DFT results

| Compound | Case | Functional | Remark | Result |
|---|---|---|---|---|
| gas-phase reaction Si(CH3)3(N(C(CH3)(NCH(CH3)2))(CH(CH3)2)) → Si(CH3)3(N(C(CH3)(NH))(CH(CH3)2)) + CH3CHCH2 | - | PBE0-D3(BJ) | the same calculation in ωB97M-V missed its lab check on main-group barriers | Eyring activation enthalpy at 298 K (single step) 260.9 kJ mol⁻¹; activation entropy at 298 K and 1 bar (one step) -3 J/(mol K) |
| gaseous InH(OMe)2 | name: hydridodimethoxoindium | B2GP-PLYP-D3(BJ)//ωB97X-D3(BJ) | not checked against measurements | vertical ionization energy 9.74 eV; adiabatic ionization energy (rearranged cation) 8.23 eV; EA_adiab 0.96 eV; VDE of the anion 1.94 eV |